Computed values

HISS predicts that a Hf vacancy (V$_{\mathrm{Hf}}$) in HfO$_{2}$ [Pca2$_{1}$] (spin state with total moment 0 μB for defect charge -2 and 1 μB for defect charge -3, metastable form of the defect at charge -3) (remark: a lower electronic state was found; one charge is never the lowest (negative U); such values missed their lab check) has a lattice relaxation energy in charge state -2, starting from the relaxed structure of charge state -3 of 3.60 eV.